First-principles data

Task: estimate the r2SCAN meta-GGA result for CaNd5In3(10-10) [P-62m].
Answer: Ead (intact H2O, r2SCAN) -0.97 eV

Task: estimate the r2SCAN meta-GGA result for the (10-10) surface of ZrTa2AlC2 [P63/mmc].
Answer: Ead (intact H2O, r2SCAN) -0.78 eV

Task: estimate the r2SCAN meta-GGA result for Fe3Co4Si(1 1 4) [I4/mmm].
Answer: Ead (intact H2O, r2SCAN) -0.58 eV

Task: estimate the r2SCAN meta-GGA result for stannite Cu2HgSnSe4(0 0 1).
Answer: Ead (intact H2O, r2SCAN) -0.36 eV

Task: estimate the r2SCAN meta-GGA result for Ni3PdSi4(0 1 2) [P2_1/m].
Answer: Ead (intact H2O, r2SCAN) -0.55 eV

Task: estimate the r2SCAN meta-GGA result for MnFe3Al4(1 1 0) [I4/mmm].
Answer: Ead (intact H2O, r2SCAN) -0.45 eV

Q: What does r2SCAN meta-GGA give for La3CoSn7(0 0 1) [Amm2]?
A: The Ead (intact H2O, r2SCAN) is -0.67 eV.

Q: What does r2SCAN meta-GGA give for HfTiSb(1 1 2) [I4/mmm]?
A: The Ead (intact H2O, r2SCAN) is -0.88 eV.

Q: What does r2SCAN meta-GGA give for ordered In0.5Al0.5Bi(1 0 2) [I-42d]?
A: The Ead (intact H2O, r2SCAN) is -0.91 eV.

Task: estimate the r2SCAN meta-GGA result for L12 Fe3Ga(1 1 1).
Answer: Ead (intact H2O, r2SCAN) -0.32 eV

Q: What does r2SCAN meta-GGA give for Nb2WMo2(0 1 0) [Cmcm]?
A: The Ead (intact H2O, r2SCAN) is -0.65 eV.

Q: What does r2SCAN meta-GGA give for the (112) surface of BaPdIn2Si [I4mm]?
A: The Ead (intact H2O, r2SCAN) is -0.63 eV.

Q: What does r2SCAN meta-GGA give for Hf2Ti2C3(3 1 -1) [C2/m]?
A: The Ead (intact H2O, r2SCAN) is -0.80 eV.

Task: estimate the r2SCAN meta-GGA result for La5Bi4Te(0 1 0) [Immm].
Answer: Ead (intact H2O, r2SCAN) -0.77 eV

Q: What does r2SCAN meta-GGA give for YCoGa5(1 1 2) [P4/mmm]?
A: The Ead (intact H2O, r2SCAN) is -0.85 eV.

Task: estimate the r2SCAN meta-GGA result for Pt6AlSn(1 1 2) [P4/mmm].
Answer: Ead (intact H2O, r2SCAN) -0.63 eV